Computed values

formula  space group  system  measured  functional  remark  result
cubic Ba3RaF8  No. 221  -  -  DFT-r2SCAN  -  shear sound speed (polycrystalline) 2.140 km s⁻¹; elastic-constant Debye temperature T_D 261.5 K
Hf2NiC  Cmcm  -  -  DFT-r2SCAN  -  atomic volume 14.4 A^3/atom
monoclinic ordered Sc0.5Al0.5N  No. 6  neutral aluminum vacancy (site 1 of 4), 32-atom cell  -  DFT-HSE06  -  largest on-site spin moment 0.512 Bohr magnetons
tetragonal TiNb2Cu  No. 99  molybdenum replacing titanium, 1 in 8  -  rev-vdW-DF2  doubtful: it includes the strain energy of another functional's geometry  ΔE_sub 0.35 eV
AuGa  Pnma  (110) surface, 9.3 Å film  -  SG4  doubtful: it includes the strain energy of another functional's geometry  surface energy per unit area 0.97 J m-2
rhombohedral BeHgS2  No. 160  (11-20) surface, 7.5 Å film  -  LDA+SOC  doubtful: it includes the strain energy of another functional's geometry  surface energy per unit area 0.30 J m-2
K2TiNbO6  P4mm  Mn substituting for Ti, 1 in 4  -  DFT-r2SCAN  doubtful  ΔE_sub 4.01 eV
monoclinic InCuHfSeS2  No. 11  -  -  DFT-PBEsol  doubtful: the gap is so narrow that the bands may be inverted  average electron effective mass 0.59 m_e
ordered Mg0.8Zn0.2Ag  -  (110) surface slab, about 9 Å thick  -  DFT-PBEsol  doubtful  density of states within about 0.2 eV of the Fermi energy 0.373 states/eV per atom
tetragonal TiTa4W5  No. 123  (1 1 0) surface, 9.0 Å film  -  GAM  doubtful: it includes the strain energy of another functional's geometry  surface energy per unit area 3.41 J m-2
SrMg2PtSi  I4mm  -  -  PET-OMat-S (machine-learned potential)  -  Voigt–Reuss–Hill shear modulus 25.84 GPa; Hill-averaged Young's modulus 67.33 GPa; elastic tensor component C11 90.37 GPa; elastic tensor component C12 27.90 GPa; elastic tensor component C13 45.65 GPa; elastic tensor component C33 98.53 GPa
trigonal InSiTe3  No. 162  gold replacing indium, 1 in 6  -  r2SCAN+rVV10  -  a 7.063 Å; c lattice constant 7.203 Å; average nearest-neighbor distance at the 6-coordinate dopant site 2.937 Å; relative variation of the volume per atom -1.551 %
MgZnO2  P-4m2  (100) surface, 11.3 Å film  -  DFT-HSE06  -  ionization energy 6.55 eV
LaPdGa  P-62m  (10-10) surface, 18.6 Å film  -  MS-B86bl  -  electron work function 2.25 eV
tetragonal BaMg2As2  No. 139  (1 0 0) surface, 8.6 Å film  -  HISS+SOC  -  conduction band minimum below the vacuum level 3.28 eV
rhombohedral PtAg  No. 166  (10-11) surface, 9.6 Å film  -  PET-OMat-S (machine-learned potential)  -  surface energy per unit area 1.12 J m-2
tetragonal V2WSi2  No. 127  (1 0 0) surface, 16.1 Å film  -  N12  doubtful: it includes the strain energy of another functional's geometry  surface energy per unit area 2.87 J m-2
ScGeO  P4/nmm  N substituting for O, 1 in 8  -  DFT-PBEsol  doubtful  ΔE_sub 3.61 eV
monoclinic WTi2SiC4  No. 6  -  -  DFT-r2SCAN  -  a 5.761 Å; unit cell dimension b 3.224 Å; c lattice constant 10.63 Å; calculated density 5.985 g/cm³; average nearest-neighbor distance 1.949 Å; conventional unit cell angle β 91.43 degrees
trigonal Sc2S3  No. 164  nanosheet, 2 layers  -  rev-vdW-DF2  -  average electron effective mass 0.81 m_e
AuIn  P63/mmc  -  AuIn (phase not stated): band gap 0 eV (a metal, no gap)  DFT-HSE06  -  computed bandgap 0.00 eV
orthorhombic Ag3PTe4  No. 31  -  -  SCAN+rVV10  doubtful: it includes the strain energy of another functional's geometry  formation energy from the elements 0.05 eV per atom
rhombohedral Sc4AgZn2In  No. 166  mercury replacing zinc, 1 in 8  -  MS0  -  density of states within about 0.4 eV of the Fermi energy 0.703 states/eV per atom
monoclinic Ba2SrPd9  No. 12  neutral barium self-interstitial, 36-atom cell, from the pure elements  -  MS-B86bl  doubtful: it includes the strain energy of another functional's geometry  ΔE_f 2.09 eV